First-principles data

According to GGA-PBEsol, a (001) slab of monoclinic CuGaOS (No. 14) (5.9 Å film) has a surface energy of 0.65 J/m2.

At the r²SCAN level, the (010) surface of InGa2AlO6 (C2/c) (9.0 Å film) shows an ionization energy of 6.89 eV.

At the r²SCAN level, cubic TiAgCuGa (No. 216) shows a volume of 14.9 Å³/atom.

At the r²SCAN level, the neutral Sb vacancy (site 4 of 4) in trigonal In<sub>3</sub>AsSb<sub>2</sub> (No. 156) (36-atom cell, from the pure elements) (remark: doubtful) shows a defect formation energy of 2.60 eV.

According to GGA-PBEsol, Ge substituting for Ni in delta-Al3Ni2 (P-3m1) (1 in 12) has a substitution energy of 1.88 eV.

At the r2SCAN+D3(BJ) level, triclinic CdHg<sub>5</sub>O<sub>6</sub> (No. 2) shows an energy of mixing from HgO and CdO in the C2/c structure of 17.69 meV/atom.

At the HSE level, a (010) slab of orthorhombic Ti<sub>2</sub>N<sub>2</sub>S (No. 36) (11.8 Å film) shows a calculated band gap of 2.51 eV.

At the r2SCAN+D3(BJ) level, the (010) surface of Al2Si2O7 (C2/m) (8.1 Å film) shows a calculated smallest direct gap of 5.423 eV.

According to LAK, monoclinic ZnSnSiO<sub>5</sub> (No. 15) (remark: doubtful: it includes the strain energy of another functional's geometry) has an energy of formation of -2.34 eV/atom.

At the HSE level, an O dopant on a F site in elpasolite K<sub>2</sub>NaCuF<sub>6</sub> (16.7% O) (remark: doubtful) shows a calculated widest gap near the Fermi level of 4.801 eV, a net spin moment of the cell of 1 μB and a largest spin moment on one atom of 1.078 μB.

At the r2SCAN+SOC level, tetragonal Ti<sub>4</sub>MnCu (No. 123) shows a density of states within about 0.4 eV of the Fermi level of 1.258 states/eV per atom.

According to r2SCAN+D3(BJ), monoclinic Al<sub>2</sub>GaS<sub>3</sub> (No. 12) has a density of 2.785 g/cm³, a mean distance to the nearest neighbour of 2.305 Å, a lattice constant a of 16.03 Å, a lattice constant b of 3.574 Å, a lattice constant c of 9.437 Å and a β of the conventional cell of 104.1 °.

At the HSE level, the neutral As vacancy in orthorhombic ordered GaP<sub>0.25</sub>As<sub>0.5</sub>Sb<sub>0.25</sub> (No. 38) (32-atom cell) shows a calculated gap between filled and empty levels of 0.000 eV.

At the GGA-PBEsol level, Zn substituting for Ga in GaB4As5 (Cm) (1 in 5) (remark: doubtful: the moment doesn't fit the electron count, so bands are partly filled on this k-mesh) shows a net spin moment of the cell of 0.655 μB and a largest spin moment on one atom of 0.063 μB.

At the r²SCAN level, the (11-20) surface of Cs2NaMnH6 (P-3m1) (12.4 Å film) shows a surface energy of 0.25 J/m2.

According to GGA-PBEsol, orthorhombic AlFe<sub>9</sub>Si<sub>6</sub> (No. 38) (close pair) has a density of states within about 0.4 eV of the Fermi level of 0.806 states/eV per atom, a spin polarisation near the Fermi level of -28.24 % and a largest spin moment on one atom of 1.731 μB.

According to r2SCAN+D3(BJ), the neutral Hf vacancy in rhombohedral Sr<sub>4</sub>HfO<sub>6</sub> (No. 167) (44-atom cell, from the pure elements) (remark: doubtful: it includes the strain energy of another functional's geometry) has a defect formation energy of 15.15 eV.

According to MS1, F substituting for O (site 1 of 2) in CaZn2TeO6 (R3) (1 in 24) has a net spin moment of the cell of 1 μB and a largest spin moment on one atom of 0.214 μB.

At the SevenNet-0 (machine-learned potential) level, tetragonal FeBiO<sub>4</sub> (No. 109) shows a volume of 12.7 Å³/atom.

According to HSE, rhombohedral Mg<sub>15</sub>PTe<sub>16</sub> (No. 160) has a calculated widest gap near the Fermi level of 1.310 eV, a calculated gap between filled and empty levels of 1.310 eV and a largest spin moment on one atom of 0.486 μB.

According to r2SCAN+D4, a neutral S vacancy in Zn4STe3 (Amm2) (32-atom cell, from the pure elements) (remark: doubtful: it includes the strain energy of another functional's geometry) has a defect formation energy of 4.08 eV.

At the r²SCAN level, a (110) slab of CsCl-type TiRu (10.8 Å film) shows a work function of 4.58 eV.

At the r2SCAN+rVV10 level, a neutral Fe self-interstitial in hexagonal ZrFe<sub>3</sub>Ge<sub>2</sub> (No. 194) (36-atom cell, from the pure elements) shows a defect formation energy of 0.79 eV.

According to r²SCAN, a Sb dopant on a Ge site (next to 1 Ge and 3 Si) in trigonal ordered Ge<sub>1.5</sub>Si<sub>3.5</sub>C (No. 156) (1 in 12) has a density of states within about 0.4 eV of the Fermi level of 0.119 states/eV per atom.

According to r²SCAN, tetragonal MgPd<sub>7</sub>As<sub>2</sub>Te<sub>2</sub> (No. 139) has a density of states within about 0.4 eV of the Fermi level of 0.394 states/eV per atom.

According to GGA-PBEsol, Pb substituting for Sn (next to 8 In and 4 Sn) in In4Sn5 (I4/mmm) (1 in 15) has a substitution energy of 0.04 eV.

At the r2SCAN+SOC level, tetragonal Li<sub>2</sub>TlAsS<sub>4</sub> (No. 121) shows a calculated band gap of 1.67 eV.

At the GGA-PBEsol level, a P dopant on a B site (7-fold site) in rhombohedral NiB<sub>4</sub> (No. 166) (1 in 52) shows a substitution energy of 1.71 eV.

At the HSE level, orthorhombic In<sub>3</sub>GaAl<sub>3</sub>P<sub>7</sub> (No. 44) shows a calculated widest gap near the Fermi level of 2.055 eV and a calculated gap between filled and empty levels of 2.055 eV.

At the GGA-PBEsol level, Ca2RuAlO6 (Fm-3m) (remark: not the ground state; doubtful) shows a Poisson's ratio (Hill average) of 0.266, a longitudinal speed of sound in a polycrystal of 8.192 km/s, a transverse speed of sound in a polycrystal of 4.628 km/s and an elastic Debye temperature of 694.7 K.

At the GGA-PBEsol level, a neutral F self-interstitial in cubic CdZrF<sub>6</sub> (No. 225) (32-atom cell, from the pure elements) shows a defect formation energy of 1.34 eV.

At the HSE level, a neutral Hf-on-Pt antisite defect in orthorhombic MgHfPt<sub>2</sub>Sb<sub>2</sub> (No. 43) (24-atom cell) shows a calculated gap between filled and empty levels of 0.023 eV.